{"formula": "FePS", "sg": "P21/c", "case": "interstitial H", "xc": "r²SCAN with HSE06 band edges", "number of unpaired electrons per defect of charge +1": 0.00, "number of unpaired electrons per defect of charge 0": 1}
{"formula": "ordered CuGa0.5Al0.5Se2(0 0 1) surface", "sg": "I-4", "case": "top layer a half layer of CuGa, then 2 Se", "xc": "DFT-r2SCAN", "mean surface energy γ [J/m²]": 0.72, "unoccupied surface-state position below the conduction band edge [eV]": 0.76, "mean surface stress (f_xx + f_yy)/2 (tension positive) [N/m]": 0.5}
{"formula": "CoAuF6", "sg": "P-1", "xc": "r²SCAN+U+rVV10", "absolute local spin moment on Co including SOC [Bohr magnetons]": 2.97}
{"formula": "bixbyite In2O3", "sg": "Ia-3", "case": "Ti on In's site next to a vacancy of O", "xc": "DFT-r2SCAN", "binding energy of the complex (isolated defects minus complex) for (Ti_{In}-V_{O})^{+3} formed from Ti_{In}^{+1} + V_{O}^{+2} [eV]": -0.36}